Calculations on In7P4As3 (space group Cm) with HSE yield a calculated widest band gap in the vicinity of the Fermi level of 0.898 eV and a calculated energy gap between occupied and unoccupied states of 0.898 eV.
Calculations on Mg2GaAl3O8 (space group R3m) with DFT-LDA yield a calculated widest band gap in the vicinity of the Fermi level of 3.385 eV and a calculated energy gap between occupied and unoccupied states of 3.385 eV.
With HSE, we obtain for BeHgGeSe4 (space group I-4) a calculated widest band gap in the vicinity of the Fermi level of 1.737 eV and a calculated energy gap between occupied and unoccupied states of 1.737 eV.
Calculations on a Ge_N center in La4NS3Cl3 (space group P63mc) (1 of 4 replaced) with DD-PBE0 yield a calculated widest band gap in the vicinity of the Fermi level of 1.415 eV, a calculated energy gap between occupied and unoccupied states of 0.997 eV, a net spin magnetic moment per cell of 1 μB and a largest atomic spin magnetic moment of 0.295 μB.
With rev-vdW-DF2, we obtain for Sn2SSe3 (space group Pmn21) a calculated widest band gap in the vicinity of the Fermi level of 0.360 eV and a calculated energy gap between occupied and unoccupied states of 0.360 eV.
With HSE06+D3(BJ), we obtain for a V_Te^0 center (site 1 of 3) in Ga4Al4Te3Se5 (space group P3m1) (48 atoms per supercell) a calculated widest band gap in the vicinity of the Fermi level of 1.116 eV and a calculated energy gap between occupied and unoccupied states of 1.116 eV.
Calculations on an Al_Sn center in a sheet of SnPtSe4 (16.7% Al substitution) with GGA-PBEsol yield a calculated widest band gap in the vicinity of the Fermi level of 0.767 eV and a calculated energy gap between occupied and unoccupied states of 0.000 eV.
Calculations on In substituting for Pb (next to 6 Se) in MgPb5S2Se4 (space group P-1) (1 in 20) with HSE yield a calculated widest band gap in the vicinity of the Fermi level of 0.706 eV and a calculated energy gap between occupied and unoccupied states of 0.000 eV.